Calculated properties

We ran r²SCAN on BeSeO4 (I-4) and found that its bulk elastic modulus is 34 GPa. We ran PBEsol on YSc₂N₃ (P4/mmm, No. 123) and found that its cell volume per atom is 12.3 Å³/atom. When WSSe (P-6m2, No. 187) ((0001) plane strained biaxially by +1%) is calculated with PBE+D3(BJ), the hole effective mass (harmonic mean over directions) is 0.665 mₑ, the energy relative to the unstrained structure is 2.851 meV atom⁻¹ and the ⟨σ∥⟩ (tension positive) is 2.594 GPa. We ran revTPSS on L10 AuAg and found that its near-Fermi-level density of states (DOS, window half-width ≈ 0.2 eV) is 0.245 states/eV per atom and its avg. Fermi velocity vF is 11.55 10⁵ m/s. We ran PBE on LiBiSn2O6 (R3) (at 2 GPa) and found that its CBM effective mass is 0.98 mₑ. We ran PBEsol on KWN₂F (P4/mmm, No. 123) and found that its cell volume per atom is 13.0 Å³/atom. We ran PBE on Na₂MnZnSb₂ (P-4m2, No. 115) ((001) plane strained biaxially by +2%) and found that its max. atomic spin moment ms is 3.838 μB, its energy relative to the unstrained structure is 3.566 meV atom⁻¹ and its ⟨σ∥⟩ (tension positive) is 1.166 GPa. When Co2InSn (P4mm) (at 4 GPa) is calculated with PET-OMat-S (machine-learned potential), the cell volume per atom is 16.1 Å³/atom.